When Bi$_2$Mn$_3$InO$_{11}$ in Pn$\bar{3}$, No. 201 is calculated with HSE06 (remark: the magnetic order is undecided), the net magnetization is 0.47 μB per atom.

We ran r2SCAN on the PdPbSn (401) surface in Cmce, No. 64 and found that its work function is 4.15 eV.

We ran r2SCAN on MoSn$_{15}$Ge$_{31}$Si$_{16}$N in P1, No. 1 and found that its theoretical density is 4.96 g/cc, its energy above the lowest-energy combination of other phases is 139 meV atom⁻¹, its cohesion energy is 3.89 eV atom⁻¹ and its D(E$_F$) is 0.11 per eV per atom.

We ran HSE06 on CaGaB$_3$O$_7$ in Cmme, No. 67 and found that its E$_{form}$ is -2.59 eV atom⁻¹.

We ran r2SCAN on the Y$_2$Be$_2$SiO$_7$ (211) surface in P$\bar{4}$2$_1$m, No. 113 and found that its specific surface energy is 1.67 J/m^2.

When Sr3Ga2O6 in I4/mmm is calculated with r2SCAN, the proportion of the equilibrium crystal habit covered by {001} faces is 31 %.

When Ag$_3$Ge$_5$As$_4$P$_2$ in I$\bar{4}$2m, No. 121 is calculated with r2SCAN, the net magnetization is 0.00 μB per atom.

When NbWC in P4/nmm is calculated with r2SCAN, the E$_{form}$ is -0.39 eV atom⁻¹.